{"formula": "Cl-terminated Si(100)-(2×1) (one Cl per dimer atom)", "case": "O atom (in O4Ru; bonded to Ru, and to 2 Si of the surface; O-Ru 2.26 Å, O-surface Si 1.65 to 1.72 Å; one of 2 alike) of reacted RuO4 (split into Ru (on Si) and 4 × O (on Si)), adsorbed at an areal density of 0.85/nm²", "xc": "PBEsol ΔSCF on r2SCAN+rVV10 geometries", "remark": "its lab check passed, but had no case like this; other products may be lower; less sure, as electrons probably drifted into a level that the hole pulls down", "core-level O 1s binding energy (from the vacuum level of the adsorbate-free surface, calibrated to one measured line) [eV]": 537.40}
{"formula": "Ru(0001) with one hcp-bound O atom per four top-layer Ru atoms (2×2 periodicity)", "case": "O atom (in C5CrO5; bonded to C, and to Ru of the surface; one of 2 alike) of reacted Cr(CO)6 (split into C5CrO5 (on Ru) and CO (on Ru)), adsorbed at an areal density of 0.99/nm²", "xc": "PBEsol ΔSCF on r2SCAN+rVV10 geometries", "remark": "its lab check passed, but had no case like this; other products may be lower", "core-level O 1s binding energy (from the Fermi level, calibrated to one measured line) [eV]": 531.40}
{"formula": "SiO₂(101) (α-cristobalite, 4.9 Si–CH₃ nm⁻²)", "case": "O atom (in O3; bonded to O, and to Si of the surface) of reacted O3 (turned into CH3O3 (with CH3 from the slab, on Si)), adsorbed at an areal density of 0.61/nm²", "xc": "HSE06 ΔSCF on r2SCAN+rVV10 geometries", "remark": "its lab check passed, but had no case like this; other products may be lower; less sure, as electrons probably drifted into a level that the hole pulls down", "core-level O 1s binding energy (from the vacuum level of the adsorbate-free surface, calibrated to one measured line) [eV]": 538.01, "core-level O 1s binding-energy shift (relative to the substrate's own line) [eV]": 1.26}
{"formula": "Mo(110) with one threefold-site O atom per two top-layer Mo atoms (2×1 periodicity)", "case": "O atom (bonded to C and Si, and to Mo of the surface) of intact adsorbed SiMe3(OMe), adsorbed at an areal density of 0.89/nm²", "xc": "PBEsol ΔSCF on r2SCAN+rVV10 geometries", "remark": "its lab check passed, but had no case like this; at best metastable, as a reacted form is lower", "core-level O 1s binding energy (from the Fermi level, calibrated to one measured line) [eV]": 532.61}
{"formula": "clean GaN(10-10) surface", "case": "O atom (in Cl2MoO2; bonded to Mo, and to Ga of the surface) of reacted MoO2Cl2 (split into ClMoO2 (on Ga and N) and Cl (on Ga)), adsorbed at an areal density of 1.01/nm²", "xc": "PBEsol ΔSCF on r2SCAN+rVV10 geometries", "remark": "its lab check passed, but had no case like this; other products may be lower; less sure, as electrons probably drifted into a level that the hole pulls down", "core-level O 1s binding energy (from the vacuum level of the adsorbate-free surface, calibrated to one measured line) [eV]": 536.26}
{"formula": "β-Si3N4(0001) with 6.0 Si-H and 6.0 NH per nm²", "case": "O atom (in OH; bonded to H, and to Si of the surface; donating an H bond to N) of reacted atomic O (turned into OH (with H from the slab, on Si)), coverage 0.67 per nm²", "xc": "HSE06 ΔSCF on r2SCAN+rVV10 geometries", "remark": "its lab check passed, but had no case like this; other products may be lower", "core-level O 1s binding energy (from the vacuum level of the adsorbate-free surface, calibrated to one measured line) [eV]": 536.43}
{"formula": "bare monoclinic HfO2(-111)", "case": "surface O atom (bonded to 2 Hf, and to Si of the adsorbate; level with the adsorbate-free surface's top heavy atom) beside intact adsorbed SiCl4, coverage 0.76 per nm²", "xc": "r2SCAN ΔSCF on r2SCAN+rVV10 geometries", "remark": "its lab check passed, but had no case like this; at best metastable, as a reacted form is lower", "core-level O 1s binding energy (from the vacuum level of the adsorbate-free surface, calibrated to one measured line) [eV]": 535.88, "core-level O 1s binding-energy shift (relative to the substrate's own line) [eV]": 0.39, "initial-state part of the O 1s shift (relative to the substrate's own line) [eV]": -0.16, "final-state (screening) part of the O 1s shift (relative to the substrate's own line) [eV]": 0.55}
{"formula": "pristine (-111) facet of m-ZrO₂", "case": "O atom (bonded to C, and to Zr of the surface) of intact adsorbed acetic acid, adsorbed at an areal density of 0.75/nm²", "xc": "HSE06 ΔSCF on r2SCAN+rVV10 geometries", "remark": "its lab check passed, but had no case like this; at best metastable, as a reacted form is lower", "core-level O 1s binding energy (from the vacuum level of the adsorbate-free surface, calibrated to one measured line) [eV]": 536.33, "core-level O 1s binding-energy shift (relative to the substrate's own line) [eV]": 1.15}
{"formula": "gaseous tetramethoxygermane (Ge(OMe)4)", "case": "O atom (bonded to C and Ge; one of 4 alike), isolated molecule", "xc": "PBEsol ΔSCF on r2SCAN+rVV10 geometries", "core-level O 1s binding energy (from the vacuum level, calibrated to one measured line) [eV]": 537.94, "core-level O 1s binding-energy shift (relative to O bonded to 2 H in gaseous H2O) [eV]": -1.96}
{"formula": "m-phase HfO₂(001) contacted on both sides by TaN(001)", "case": "O atom (bonded to 2 Hf at 1.91 to 1.94 Å with an angle of 134°; 3.2 Å into the monoclinic HfO2(001) from the electrode's outer plane) in a stack", "xc": "PBEsol ΔSCF on r2SCAN geometries", "remark": "atoms' shifts narrowly missed their lab check; one small model of the interface; the stack has a lower, rebuilt form; the oxide's binding energies are probably too high", "core-level O 1s binding energy (from the Fermi level, calibrated to one measured line) [eV]": 530.95}
{"formula": "amorphous InGaZnO4 with 6.9 OH per nm²", "case": "surface O atom (bonded to H and Ga, and to Hf of the adsorbate; 0.7 Å below the adsorbate-free surface's top heavy atom) beside intact adsorbed HfCp(NMe2)3, coverage 0.86 per nm²", "xc": "PBEsol ΔSCF on r2SCAN+rVV10 geometries", "remark": "its lab check passed, but had no case like this; one small patch, and a learned potential made the glass; the surface is metastable, as it has a lower form", "core-level O 1s binding energy (from the vacuum level of the adsorbate-free surface, calibrated to one measured line) [eV]": 536.48, "core-level O 1s binding-energy shift (relative to the substrate's own line) [eV]": 1.83}
{"formula": "clean CoSi₂(111) surface with Si–Co–Si trilayer termination", "case": "O atom (in C5O5W; bonded to C; one of 5 alike) of reacted W(CO)6 (split into C5O5W (on Co and Si) and CO (on Co)), adsorbed at an areal density of 0.91/nm²", "xc": "PBEsol ΔSCF on r2SCAN+rVV10 geometries", "remark": "its lab check passed, but had no case like this; other products may be lower; a charge-transfer final state, so the main line may lie higher", "core-level O 1s binding energy (from the Fermi level, calibrated to one measured line) [eV]": 532.47}
{"formula": "pristine (0001) facet of α-phase Al₂O₃", "case": "surface O atom (bonded to 3 Al, and to Si of the adsorbate; level with the adsorbate-free surface's top heavy atom) beside reacted SiH3Cl (split into SiH3 (on O) and Cl (on Al)), adsorbed at an areal density of 0.73/nm²", "xc": "HSE06 ΔSCF on r2SCAN+rVV10 geometries", "remark": "its lab check passed, but had no case like this; other products may be lower", "core-level O 1s binding energy (from the vacuum level of the adsorbate-free surface, calibrated to one measured line) [eV]": 537.16, "core-level O 1s binding-energy shift (relative to the substrate's own line) [eV]": 1.93}
{"formula": "monoclinic HfO₂(010) sandwiched between W(110) electrodes with 5.6 additional O atoms/nm²", "case": "O atom (bonded to 3 W at 2.21 to 2.40 Å and 2 Hf at 2.29 to 2.36 Å; 1.5 Å into the monoclinic HfO2(010) from the electrode's outer plane) in a stack", "xc": "PBEsol ΔSCF on r2SCAN geometries", "remark": "atoms' shifts narrowly missed their lab check; one small model of the interface; the oxide's binding energies are probably too high", "core-level O 1s binding energy (from the Fermi level, calibrated to one measured line) [eV]": 531.40}
{"formula": "MIM structure with a monoclinic HfO₂(010) dielectric, TiN(001) electrodes and 3.7 × 10¹⁴ cm⁻² of excess O", "case": "added O atom (bonded to 2 Ti at 1.94 to 2.03 Å and 1 Hf at 1.99 Å; 1.7 Å into the monoclinic HfO2(010) from the electrode's outer plane) at interstitial O (1.7 Å into the monoclinic HfO2(010) from the electrode's outer plane) in a stack", "xc": "PBEsol ΔSCF on r2SCAN geometries", "remark": "atoms' shifts narrowly missed their lab check; one small model of the interface; includes a wider rearrangement of the stack; the oxide's binding energies are probably too high", "core-level O 1s binding energy (from the Fermi level, calibrated to one measured line) [eV]": 530.14}
{"formula": "gaseous pivalic acid (tBuCOOH)", "case": "O atom (bonded to H and C), isolated-molecule calculation", "xc": "HSE06 ΔSCF on r2SCAN+rVV10 geometries", "core-level O 1s binding energy (from the vacuum level, calibrated to one measured line) [eV]": 539.84, "core-level O 1s binding-energy shift (relative to O bonded to 2 H in gaseous H2O) [eV]": -0.06}
{"formula": "gaseous isopropoxodimethylindium (InMe2(OiPr))", "case": "O atom (bonded to C and In), isolated-molecule calculation", "xc": "PBEsol ΔSCF on r2SCAN+rVV10 geometries", "remark": "its lab check passed, but lacked some of these elements", "core-level O 1s binding energy (from the vacuum level, calibrated to one measured line) [eV]": 535.95, "core-level O 1s binding-energy shift (relative to O bonded to 2 H in gaseous H2O) [eV]": -3.96}
{"formula": "Ir(111) with a quarter monolayer of O adsorbed at fcc hollows in a (2×2) pattern", "case": "surface O atom (bonded to Ir, and to B of the adsorbate; 0.8 Å above the adsorbate-free surface's top heavy atom) beside reacted B2H6 (split into B2H4 (on Ir and O) and 2 × H (on Ir)), adsorbed at an areal density of 0.98/nm²", "xc": "RPBE ΔSCF on r2SCAN+rVV10 geometries", "remark": "its lab check passed, but had no case like this; other products may be lower", "core-level O 1s binding energy (from the Fermi level, calibrated to one measured line) [eV]": 529.42}
{"formula": "bare Cu(111)", "case": "O atom (in C5MoO5; bonded to C; one of 5 alike) of the adsorbed product of the step Mo(CO)6 → Mo(CO)5* + CO*, coverage 1.14 per nm²", "xc": "RPBE ΔSCF on r2SCAN+rVV10 geometries", "remark": "its lab check passed, but had no case like this; the product may have lower forms", "core-level O 1s binding energy (from the Fermi level, calibrated to one measured line) [eV]": 532.30}
{"formula": "gaseous (cyclopentadienyl)trimethoxotitanium (TiCp(OMe)3)", "case": "O atom (bonded to C and Ti; one of 3 alike), isolated molecule", "xc": "r2SCAN ΔSCF on r2SCAN+rVV10 geometries", "core-level O 1s binding energy (from the vacuum level, calibrated to one measured line) [eV]": 536.55, "core-level O 1s binding-energy shift (relative to O bonded to 2 H in gaseous H2O) [eV]": -3.35, "initial-state part of the O 1s shift (relative to O bonded to 2 H in gaseous H2O) [eV]": -0.62, "final-state (screening) part of the O 1s shift (relative to O bonded to 2 H in gaseous H2O) [eV]": -2.73}